Task: estimate the DFT (LDA) result for Te2AsPSe in #12.
Answer: bulk modulus 43 GPa

Q: What does DFT-PBEsol give for Sr2TaNbO7 in #8?
A: The bulk modulus is 86 GPa.

Task: estimate the DFT-PBEsol result for InAsO4 in #88.
Answer: bulk modulus 158 GPa

Task: estimate the PET-MAD-S 1.6 (machine-learned potential) result for BaInAlTe4 in P4/nbm.
Answer: bulk modulus 22 GPa

Q: What does rev-vdW-DF2 give for Ti3S2Se4 in P-3m1?
A: The bulk modulus is 40 GPa.

Task: estimate the DFT-PBEsol result for TlAsTe2 in R3m.
Answer: bulk modulus 39 GPa

Task: estimate the DFT-PBEsol result for Cd2Ga2O5 in #160.
Answer: bulk modulus 145 GPa

Task: estimate the rVV10 result for WPtS2Se2 in C2/m.
Answer: bulk modulus 47 GPa

Task: estimate the DFT-PBEsol result for Hg4Cd3Se2Te5 in #160.
Answer: bulk modulus 44 GPa

Q: What does DFT-PBEsol give for Na2LuScSeS3 in #6?
A: The bulk modulus is 51 GPa.

Task: estimate the DFT-PBEsol result for ordered Cd0.875Hg0.125S in #156.
Answer: bulk modulus 61 GPa

Task: estimate the DFT-r2SCAN result for Ga6PAs4Sb in #25.
Answer: bulk modulus 71 GPa